Calculated properties

Q: What does PET-OMat-S (machine-learned potential) give for BaPb4Te2S3 (Imm2)?
A: The ΔHf is -0.74 eV atom⁻¹.

Q: What does r2SCAN give for LaRuIrGa2 (I-4m2) (remark: doubtful: it includes the strain energy of another functional's geometry)?
A: The ΔHf is -0.69 eV atom⁻¹.

Q: What does r2SCAN give for MgCd2Ga (Cmcm) (remark: doubtful: it relaxed to a cell whose proportions differ from the given one's by over 8%)?
A: The ΔHf is -0.02 eV atom⁻¹.

Task: estimate the HSE06 result for In3SnBi (C2/m) (remark: doubtful: it includes the strain energy of another functional's geometry).
Answer: ΔHf 0.06 eV atom⁻¹

Task: estimate the vdW-DF2 result for ZrMoGe (Pnma) (remark: doubtful: it includes the strain energy of another functional's geometry).
Answer: ΔHf -0.33 eV atom⁻¹

Task: estimate the r2SCAN+rVV10 result for AuCu2Zn (I-4m2).
Answer: ΔHf -0.13 eV atom⁻¹

Task: estimate the HSE06 result for YHf5N6 (C2/m) (remark: doubtful: it includes the strain energy of another functional's geometry).
Answer: ΔHf -1.78 eV atom⁻¹

Q: What does r2SCAN+rVV10 give for SrMgH4 (Cmc21) (remark: doubtful: it includes the strain energy of another functional's geometry)?
A: The ΔHf is -0.51 eV atom⁻¹.

Task: estimate the r2SCAN+D3(BJ) result for a 2D sheet of Nb7S12 (C2/m) (1 layer).
Answer: ΔHf -1.31 eV atom⁻¹

Q: What does SevenNet-l3i5+D3(BJ) (machine-learned potential) give for KC2N5H4O6 (P1) (remark: doubtful: it relaxed to a cell whose proportions differ from the given one's by over 8%)?
A: The ΔHf is -0.56 eV atom⁻¹.

Q: What does PBEsol give for Cu2HgSiS3Se (Cm)?
A: The ΔHf is -0.40 eV atom⁻¹.

Task: estimate the r2SCAN result for SrTlO2Br (P21/m).
Answer: ΔHf -1.79 eV atom⁻¹

Q: What does PBEsol give for Zr4Te3Se (Pm)?
A: The ΔHf is -1.04 eV atom⁻¹.

Task: estimate the r2SCAN+D3(BJ) result for CdHg3S2SeTe (Amm2) (remark: doubtful: it includes the strain energy of another functional's geometry).
Answer: ΔHf -0.31 eV atom⁻¹

Task: estimate the r2SCAN result for Zn6Hg2S6TeSe (Imm2).
Answer: ΔHf -0.70 eV atom⁻¹

Task: estimate the r2SCAN+SOC result for SrTiSn3 (P63/mmc) (remark: doubtful: it includes the strain energy of another functional's geometry).
Answer: ΔHf -0.46 eV atom⁻¹

Task: estimate the optB88-vdW result for Ce6CoSn2 (P-62m) (remark: doubtful: it includes the strain energy of another functional's geometry).
Answer: ΔHf -0.32 eV atom⁻¹

Task: estimate the LDA result for TiV2Ru (F-43m) (remark: doubtful: it includes the strain energy of another functional's geometry).
Answer: ΔHf -0.28 eV atom⁻¹

Task: estimate the TM result for Ba2IrO4 (I4/mmm) (remark: doubtful: it includes the strain energy of another functional's geometry).
Answer: ΔHf -2.04 eV atom⁻¹

Q: What does LDA give for MgAg2Cu (I-4m2) (remark: doubtful: it includes the strain energy of another functional's geometry)?
A: The ΔHf is -0.09 eV atom⁻¹.

Task: estimate the PBEsol result for BaSrNH (Cm).
Answer: ΔHf -0.65 eV atom⁻¹

Task: estimate the r2SCAN result for InGa2P2Sb (Cm).
Answer: ΔHf -0.30 eV atom⁻¹

Task: estimate the vdW-DF3-opt2 result for Ir2Si (Pnma) (remark: doubtful: it includes the strain energy of another functional's geometry).
Answer: ΔHf -0.45 eV atom⁻¹

Q: What does PET-OMat-S (machine-learned potential) give for PbTe2 (Pnnm)?
A: The ΔHf is -0.21 eV atom⁻¹.